compound  space group  system  theory  remark  result
substitutional N on an O site with added H near the amorphous SiO$_{2}$/amorphous InGaZnO$_{4}$ interface  -  distance from interface 1 into the amorphous InGaZnO$_{4}$: 6.5 Å  TASK  one site in one model; a metastable level in HSE06; the passivant doesn't stay bonded at the defect; includes a wider rearrangement of the stack; an unsure charge correction; the same calculation in HSE06 missed its lab check  (+2/+1) charge transition level above the VBM of amorphous InGaZnO$_{4}$ 1.08 eV
Nb(110) + 6.5 O/nm² (adsorbed on the bare surface)  -  reaction 1/2 O2(g) → O(surface), simulation cell with a 0.92 nm² cross-section parallel to the surface  r2SCAN+rVV10  this method missed its lab check  integral reaction energy at this coverage, averaged from zero coverage -5.18 eV; average reaction energy from 4.3 per nm² to this coverage -5.06 eV
amorphous indium gallium zinc oxide with an atomic ratio of In:Ga:Zn = 1:4:1  -  Ga atom (with a share of the trapped electrons; neighbours O at 1.83, 1.88 and 1.94 Å; nearest metal Zn at 2.40 Å; 1.74 Å from the defect) at an O vacancy (charge 0; the missing O was bonded to 1 Ga and 2 Zn; nearest metals Zn at 1.5 Å, Ga at 1.7 Å, Zn at 1.9 Å, Ga at 3.2 Å and In at 3.6 Å)  LAK ΔSCF on r2SCAN geometries  not checked against measurements; a learned potential made the glass; includes a lasting rearrangement of the glass  ΔBE(Ga 2p) relative to the Ga mean in the defect-free film -0.53 eV
WSi2  I4/mmm  free-standing 1.14 nm thick (110) film, 5 atomic layers, with 5.6 O atoms/nm² adsorbed in an ordered layer on the top face, 300 K, current along [1-10]  PBEsol on rescaled r2SCAN geometries  not checked against measurements  width-normalised ballistic conductance for a chemical potential shift of -0.2 eV 5.96 G₀/nm; width-normalised ballistic conductance for a chemical potential shift of -0.1 eV 6.02 G₀/nm; width-normalised ballistic conductance for a chemical potential shift of +0.1 eV 5.45 G₀/nm; width-normalised ballistic conductance for a chemical potential shift of +0.2 eV 5.01 G₀/nm
decomposition of Al(CH$_{3}$)$_{2}$Cl* to Al(CH$_{3}$)$_{2}$* + Cl* over Al/Rh-terminated RhAl(110) in the presence of coadsorbed PF$_{3}$ (3.0 nm⁻²)  -  1.01 nm² of surface per periodic cell  r2SCAN+rVV10//rev-vdW-DF2  the same calculation in rev-vdW-DF2 missed its lab check on clean surfaces' barriers; the saddle has no imaginary mode on a rigid slab  reaction barrier measured from the adsorbed reactant 0.28 eV; apparent activation energy relative to the gas-phase reactant -1.44 eV; change in apparent activation energy relative to the clean surface, both measured from the gas phase 0.39 eV
zircon (ZrSiO$_{4}$)  -  complex formed by a substitutional P impurity at the Si site and a substitutional F impurity at the O site, charge +1, spin 1/2, about Cs symmetry, nucleus: O with 1 P at 1.54 Å and 2 Zr at 2.27 to 2.28 Å, 1.54 Å from the atom with the most spin  HSE06  this charge is never the stable one  ¹⁷O HFC principal value A$_{ii}$ (lowest in magnitude) -41.5 MHz; oxygen-17 hyperfine interaction tensor eigenvalue with the middle absolute value -43.4 MHz; principal component of A(¹⁷O) with the largest absolute value -88.3 MHz; core-polarization contribution to the ¹⁷O isotropic hyperfine coupling constant 10.8 MHz
BN  F-43m  Mg on B's site next to a vacancy of N, charge -2, atom: B with 1 N at 1.55 Å, 2 B at 1.86 to 1.87 Å and 1 Mg at 2.03 Å, 1.0 Å from the defect  PBEsol ΔSCF on r2SCAN geometries  such values missed their lab check, which had only other elements; the ground state's spin is unsure  binding-energy shift of the B 1s photoemission peak from its position in the defect-free material -2.84 eV
lead-doped TiO$_{2}$ anatase with interstitial hydrogen (1 Pb in place of Ti and 2 H_int in 16 formula units)  -  most stable configuration found, cell and ions fully relaxed, C2 symmetry, ideal anatase axes (a ≤ b), single-domain response at fixed strain, T = 0 K  r2SCAN+rVV10 with PBEsol's Born charges and ε∞  this method missed its lab check  isotropic average of the static dielectric tensor 38.6; static k-value in the a direction 43.6; static permittivity in the b direction 43.6; zero-frequency relative permittivity for E ∥ c 28.4
reactant complex of the gas-phase abstraction Al(CH3CH(CH3)O)(CH3)2 + Cl → Al(CH3C(CH3)O)(CH3)2 + HCl  -  doublet state  PW6B95-D3(BJ)//ωB97X-D3(BJ)  not checked against measurements  H$_{rel}$ (298 K, separated reactants as zero) -196.6 kJ mol⁻¹
Si(100)-(2×1) with the dangling bond of each dimer atom saturated by H  -  those unreacted Si-H bonds that were held in place (5 per cell) around the step Si-H* + Hf(NEtMe)4 → Si-Hf(NEtMe)3* + HNEtMe, cell covering 1.2 square nanometres  finite-field PBEsol  not checked against measurements; each bond is taken as a local mode  summed IR stretch intensity (before the step, E ⊥ surface) 68 km/mol
amorphous indium gallium zinc oxide with an atomic ratio of In:Ga:Zn = 2:1:1  -  O atom (bonded to 2 In, 1 Ga and 1 Zn; 2.86 Å from the defect) at an O vacancy (charge 0; the missing O was bonded to 1 In and 2 Ga; nearest metals Ga at 1.1 Å, Ga at 1.7 Å, In at 2.6 Å, In at 3.0 Å and Zn at 3.3 Å)  LAK on r2SCAN geometries  such values missed their lab check; a learned potential made the glass; the sign means little, as η is near 1  nuclear quadrupole coupling constant C_Q of ¹⁷O -1.40 MHz
antipolar orthorhombic Pbca HfO$_{2}$ with a titanium cation fraction of 12.5%  -  lattice-matched to the polar phase's (001) plane under +2% biaxial strain, own minimum-energy orientation, cation disorder from a single Hf$_{28}$Ti$_{4}$O$_{64}$ SQS  r2SCAN+rVV10  not checked against measurements  shortest edge length of the pseudo-cubic unit cell 4.879 Å; median of the three pseudocubic lattice parameters 5.077 Å; largest pseudocubic lattice parameter 5.316 Å
bare W(110)  -  reaction SiH2* → SiH* + H* (further dissociation; following SiH4 → SiH3* + H* and then SiH3* → SiH2* + H*; the grafted Si is bonded to four W of the surface), 1.13 nm² cell  r2SCAN+rVV10  not checked against measurements  E$_{rxn}$ -0.44 eV
V_As+H defect near the interface of a pseudomorphic In$_{0.5}$Ga$_{0.5}$As film on InP(001)  -  within In$_{0.5}$Ga$_{0.5}$As, 0.8 Å from interface no. 1  r2SCAN  one site in one model; this method missed its lab check  r(Ga-H) at charge 0 1.570 Å; harmonic wavenumber of the Ga-H stretching vibration for charge state 0 1837 cm^-1; Ga-H stretching-mode wavenumber including anharmonicity, charge state 0 1759 cm^-1; harmonic Ga–²H stretching frequency, charge state 0 1309 cm^-1; anharmonic Ga-D stretching frequency, charge state 0 1269 cm^-1
amorphous indium gallium zinc oxide with an atomic ratio of In:Ga:Zn = 3:2:1  -  In atom (bonded to 5 O at 2.06 to 2.25 Å), pristine structure from quench run 5  r2SCAN with semicore states  such values missed their lab check, which had only other elements; a learned potential made the glass  indium-115 quadrupolar coupling C_Q 301 MHz
polar orthorhombic HfO$_{2}$ (space group Pca2_1) with 6.25% of the cations replaced by La and 6.25% by Ta  -  (001) film, -2% biaxial strain, Hf$_{28}$La$_{2}$Ta$_{2}$O$_{64}$ SQS cell, homogeneous polarization switching with polar and spacer layers interchanged  r2SCAN+rVV10  not checked against measurements  polarisation switching barrier 65.2 meV per formula unit; energy difference between the reversed and initial states at fixed dopant positions -3.5 meV per formula unit; P$_{s}$ along c (ΔP/2) 58.1 μC/cm2